With harmonic transition-state theory on RPBE//rev-vdW-DF2, we obtain for MoO* → Mo* + O* bond scission on Si-terminated Mo3Si (110) pre-covered with 14.8 Si nm⁻² (cell cross-section 1.35 nm^2) (remark: the surface itself rearranges; the layer has a lower arrangement that the search missed; the barrier may be too high, as the path starts above the reactants' lowest state; the saddle has no imaginary mode on a rigid slab; a lower path, on which other bonds change too, may exist) a log10 of the backward rate constant in s⁻¹ (300 °C, per site at unit coverages) of 2.1.
Calculations on an additional F atom in a-Al60Ti40 (single cell, lowest-energy site, Ti neighbors at 2.05, 2.05, 2.11 and 2.14 Å, no ZPE) with r²SCAN (remark: not checked against measurements; a learned potential made the glass) yield a solution energy at the most stable site (per atom, from F2 gas) of -3.70 eV.
Calculations on Na_Cu-V_Cu in cuprite (dicopper oxide) (charge -1, atom: O with 3 Cu at 1.82 to 1.83 Å and 1 Na at 2.26 Å, 1.7 Å from the defect) with HSE06 ΔSCF on r2SCAN geometries (remark: such values missed their lab check) yield a core-level O 1s binding-energy shift (relative to the perfect crystal) of -1.51 eV.
With r2SCAN+rVV10//rev-vdW-DF2, we obtain for Al(CH3CH(CH2)CH3)3 adsorbed on Al/Ni-terminated NiAl(110) precovered with 1.8 CH3CH(CH2)CH3 per nm² (cell cross-section 1.64 nm^2) (remark: the same calculation in rev-vdW-DF2 missed its lab check on clean surfaces; an adsorbed state may be short-lived) an adsorption energy (negative if bound) of -1.37 eV.